Computed values

Formula  Symmetry  System  Functional  Remark  Result
(100)-oriented orthorhombic MgSiN2 surface  Pna21, orthorhombic  10.6 Å film  PW91  doubtful: it includes the strain energy of another functional's geometry  surface energy 1.87 J/m2
tetragonal PbTiO3  -  -  DFT-r2SCAN  -  calculated band gap 2.03 eV
(100)-oriented FeCoNi surface  I4mm, tetragonal  6.1 Å film  revPBE  -  magnetic moment 1.74 μB/atom
TiSiC2  P3m1, trigonal  Nb dopant on a Ti site (site 2 of 3), 1 in 12  DFT-PBEsol  -  largest spin moment on one atom 0.067 μB